First-principles data

According to LAK on r2SCAN geometries, an H atom (neighbours Ga at 1.63 Å (which has 3 O), Zn at 1.74 Å (3 O); nearest O at 2.71 and 2.77 Å) at an O vacancy holding one H (charge 0; as H on metal; the missing O was bonded to 2 Ga and 1 Zn; nearest metals Zn at 1.7 Å, Ga at 1.7 Å, Ga at 2.7 Å, Ga at 3.6 Å and In at 3.8 Å) in amorphous InGaZnO4 of low density (4.75 g/cm³) (remark: a learned potential made the glass; it may ionize in a larger cell; this form is never the stable one in HSE06) has a s contribution to the local spin moment in the PAW sphere of 0.002 electrons.
At the DFT-HSE06 level, v_N–F_O in sinoite (disilicon dinitride oxide) (charge -1, spin 1/2, about C1 symmetry, nucleus: O with 2 Si at 1.63 to 1.64 Å, 4.39 Å from the atom with the most spin) shows an oxygen-17 hyperfine interaction tensor eigenvalue closest to zero of -19.2 MHz, a ¹⁷O HFC principal value A_ii (second largest in magnitude) of -19.4 MHz, a largest-magnitude principal value of the ¹⁷O hyperfine tensor of -22.8 MHz and an A_iso^core(¹⁷O) of 0.37 MHz.
At the PBEsol on r2SCAN+rVV10 geometries level, a rutile TiO₂ supercell (8 formula units) with 1 Al and 1 Sb substituting for Ti atoms (minimum-energy arrangement among those tried, cell and ions relaxed to zero stress, Imm2, a ≤ b along the undistorted rutile axes) (remark: not checked against measurements) shows an average aluminum Born charge along a of 3.61 e, an avg. Al Born effective charge (BEC, bb component) of 3.61 e, an average Born effective charge of Al along the c axis of 3.84 e, an average oxygen Born charge along a of -2.75 e, an avg. O Born effective charge (BEC, bb component) of -2.75 e and an average Born effective charge of O along the c axis of -3.22 e.
According to DD-RSH-CAM, Ta on B's site in h-BN (P63/mmc) (remark: spin-orbit coupling matters here, and is left out; less sure for a partly filled d or f shell) has a (-/2-) level relative to the valence band maximum of 5.98 eV and a (-/2-) level's depth below the conduction band minimum of 0.75 eV.
According to DFT-HSE06, v_Al–O_N in wurtzite aluminium nitride (charge -1, spin 1/2, about C1 symmetry, nucleus: O with 3 Al at 1.81 to 1.82 Å, part of the defect, 3.56 Å from the atom with the most spin) has an oxygen-17 hyperfine interaction tensor eigenvalue closest to zero of 0.07 MHz, a ¹⁷O HFC principal value A_ii (second largest in magnitude) of 0.99 MHz, a largest-magnitude principal value of the ¹⁷O hyperfine tensor of 1.01 MHz and an A_iso^core(¹⁷O) of 0.08 MHz.
According to HSE06 on r2SCAN+rVV10 geometries, Ge-doped rutile TiO₂ (1 Ge replacing Ti in 8 formula units) (fully relaxed, space group C2/m) (remark: not checked against measurements) has a computed E_g of 3.46 eV.
At the DFT-HSE06 level, tetragonal (P42/nmc) HfO2 with Zr on 75% of the cation sites (stress-free, one quasi-random Zr24Hf8O64 cell) shows a computed E_g (counting any defect levels) of 5.85 eV.
At the transition-state theory on optB88-vdW//r2SCAN+rVV10 (no better than guessing on published processes) level, the initial uptake of bis(cyclopentadienyl)dihydridomolybdenum after the inhibitor butanethiol (100 Pa; a full layer wherever it stays) on bare TiN(100) versus amorphous SiO2 with 4.1 OH per nm² (precursor at 10 Pa) (remark: r2SCAN+rVV10 missed its lab check on sticking probabilities; first steps on ideal surfaces, not a film's selectivity; one patch of a glass that a learned potential made; the limits are for a further step that takes 1 s or no time; the slab has a lower form; this approach missed its lab check on selectivity; uptake on SiO2 may be too high; uptake on TiN(100) is rough) shows a lower limit of lg(r_TiN(100)/r_SiO₂) at 150 °C of -94.1, a lower limit of lg(r_TiN(100)/r_SiO₂) at 250 °C of -75.9, a lower limit of lg(r_TiN(100)/r_SiO₂) at 350 °C of -62.1, an upper limit of lg(R_TiN(100)/R_SiO₂) at T = 150 °C of -50.9, an upper limit of lg(R_TiN(100)/R_SiO₂) at T = 250 °C of -41.3 and an upper limit of lg(R_TiN(100)/R_SiO₂) at T = 350 °C of -34.7.
At the ωB97M-V/SMD//B3LYP-D4 level, In–P bond cleavage in In(OH)₂(H₂O)-PH₂ (a cluster model of InP) by HF in aqueous solution (no further explicit waters, etchant at 1 mol/L, a path on which the metal first binds the new group) (remark: this method missed its lab check; includes the metal's uptake of water; the metal may hold too few waters) shows an electronic energy of the post-reactive complex measured from the reactants at infinite separation of -23.2 kJ/mol.
According to PBE0-D3(BJ), the gas-phase reaction WBr4 + NH3 → WBr3(NH2) + HBr (remark: not checked against measurements) has a ΔrH(298 K) of 50.9 kJ/mol and a reaction entropy change at 298 K, 1 bar of 22 J/(mol K).
At the RPBE on rescaled rev-vdW-DF2 geometries level, subsurface oxygen occupying an interstitial position in Al-terminated theta-CuAl₂(001) (most favorable subsurface site in the 2.15–4.3 Å depth range for the most weakly adsorbed atom at a coverage of 5.5 O atoms per nm² (4 per supercell), the rest left on the surface) (remark: the same calculation in rev-vdW-DF2 missed its lab check on pure metals) shows a ΔE relative to on-surface O of 1.20 eV.
According to r2SCAN-D4//PBE0-D3(BJ), the gas-phase reaction Ir(EtCp)(cod) → IrH(cod) + cyclo[C(CHCH3)CHCHCHCH] (cod: 1,5-cyclooctadiene) (remark: not checked against measurements) has a heat of reaction, ΔH, at 298 K of 328.1 kJ/mol.
At the r2SCAN + T-matrix and Boltzmann transport level, In_C in cubic C (carbon) (Fd3̄m, no. 227) (defect charge +1, spin moment 2 μ_B, phonon-electron scattering not included) (remark: this method missed its lab check on dopants that give free carriers; leaves out scattering by the defect's spin or reorientation; rough, as its spin state depends on the k-points) shows a defect concentration at which κ_latt(300 K) is 10% below its defect-free value of 7.3e+17 cm⁻³ and a defect concentration at which κ_latt(300 K) is 50% below its defect-free value of 1.1e+19 cm⁻³.
At the CCSD(T)//PBE0-D3(BJ) level, the gas-phase reaction In(OEt)3 + H2O → In(OH)(OEt)2 + EtOH (remark: not checked against measurements; the saddle lies below the separated products; the reactants first form a complex; the barrier from the reactants' complex may be much higher) shows a one-step enthalpic barrier at 298 K, measured from the isolated reactants of -50.7 kJ/mol.
According to DFT-r2SCAN, W substituting for Al at the Σ3 (111)[1-10] symmetric tilt grain boundary in CsCl-type NiAl (one solute atom per 0.57 nm²) (remark: not checked against measurements) has an effect of solute on work of separation, per solute atom, Rice-Wang (positive = cohesion-enhancing, negative = embrittling), without solute rearrangement to other surface sites of 1.67 eV, a solute-induced change in work of separation, without solute migration to a more stable surface site of 0.47 J/m² and a surface binding energy of the solute with respect to a substitutional site in bulk NiAl, solute left in place on cleavage, negative for binding of 0.96 eV.
At the DFT-r2SCAN level, Al_Sc substitution at the Σ5 (310)[001] STGB in Cu3Au-type Al₃Sc (0.95 solute atoms/nm²) shows a minimum Al-Al distance of 2.84 Å, a min. Al-Sc interatomic distance, d_min of 3.15 Å and a segregation-induced normal expansion of the grain boundary, relative to the undecorated boundary of -0.05 Å.
At the PBEsol + Boltzmann transport level, Si-terminated CaF2-type CoSi₂(111) with a single O atom adsorbed per surface supercell (cleavage plane chosen to leave the surface layer 0.77 Å above the adjacent (Co) layer, 147 Å² in-plane cell) (remark: the same calculation in r2SCAN missed its lab check on pure metals) shows a 1 − p, with p the Fuchs specularity parameter (0 for specular reflection) of 0.616, a one surface's contribution to (ρ − ρ_0)d in a thick film of 11.44 μΩ cm nm, a diffuse surface scattering cross section per defect of 41.3 Å² and a defect-induced increase in the resistivity-thickness product, scaled to a defect density of 1 nm⁻² of 7.68 μΩ cm nm.
At the transition-state theory with Eckart tunneling on PBE0-D3(BJ)//ωB97X-D3(BJ) level, the gas-phase ligand exchange Ru(C2H5)Cp(CO)2 + SiH2Cl2 → RuCpCl(CO)2 + SiH2ClCH2CH3 (remark: not checked against measurements; part of the path wasn't followed, so the barrier may be higher) shows a log10 of the bimolecular rate constant in cm³/(molecule·s) at 100 °C (high-pressure limit) of -33.5, a log10 of the bimolecular rate constant in cm³/(molecule·s) at 200 °C (high-pressure limit) of -29.6, a log10 of the bimolecular rate constant in cm³/(molecule·s) at 300 °C (high-pressure limit) of -27.1 and a log10 of the bimolecular rate constant in cm³/(molecule·s) at 400 °C (high-pressure limit) of -25.3.
According to r2SCAN+rVV10, the reaction Si-O + HF → Si-F + H-O of one molecule with one Si-O bond in borophosphosilicate glass (BPSG) with 3 B and 2 P atoms per 14 Si atoms (Si₂₈B₆P₄O₇₅ cell) (local geometry of one site selected for a low transition state: Si–O 1.6 Å, Si–O–Si 138°, 4 O nearest neighbours at the attacked Si, 2 Si at the leaving O) (remark: the glass is a bond-switching model; the highest of 2 saddles) has a transition-state ΔZPE with respect to the free molecule and the bare glass of -0.03 eV.
At the PBEsol on HSE06 geometries level, F on O's site next to F on O's site in alpha-quartz SiO2 (P3221) (charge -1, spin 1/2, about C1 symmetry, nucleus: Si with 3 O at 1.65 to 1.68 Å and 1 Si at 2.35 Å, 2.35 Å from the atom with the most spin) (remark: this charge is never the stable one) shows a Voronoi spin population of the atom of 0.234 electrons.
At the rev-vdW-DF2 level, Hf substituting for one Si atom at a depth of 1.4 Å in Si-terminated NiSi₂(111) shows a height of the hafnium atom over the uppermost atoms of the pristine surface of -1.34 Å, a displacement Δr of Hf from its nominal lattice site of 0.10 Å, a distance between Hf and the closest Ni atom of 2.42 Å, a distance between Hf and the closest Si atom of 2.69 Å, a Bader effective charge of Hf of 1.38 e and a maximum displacement of the host atoms of 0.20 Å.
At the r2SCAN-D4//ωB97X-D3(BJ) level, the H⁻ + SnBr₃⁺ ion-pair channel of gas-phase SnHBr₃ under electron impact (remark: not checked against measurements) shows a 0 K thermochemical limit for the reaction of 10.31 eV.
According to LAK with a full core hole on r2SCAN geometries, an O atom (neighbours Ga at 1.84 Å (which has 4 O), Ga at 1.84 Å (4 O), Zn at 1.99 Å (4 O)) in amorphous oxide with a metal composition of In:Ga:Zn = 4:2:3 (no defects, quench #3, broadening = 1 eV, energy calibrated to expt. ZnO peak) (remark: not checked against measurements; a learned potential made the glass) has a σ_peak (O K-edge absorption, 1st of 2 peaks) of 1.28 Mb and an oxygen K-edge photoabsorption cross section at peak 2 of 2 of 0.38 Mb.
According to r2SCAN+rVV10, Si₂H₆ on a Si(100)-(2×1) slab whose dimer atoms each carry one Cl (intact molecule, surface coverage 0.85 nm^-2) (remark: at best metastable, as a reacted form is lower in r2SCAN+rVV10) has a distortion energy of the surface on adsorption of 0.00 eV, a deformation energy of the adsorbate of 0.00 eV, an adsorbate-surface interaction energy relative to the deformed fragments of -0.23 eV and a non-local dispersion part of the adsorption energy of -0.17 eV.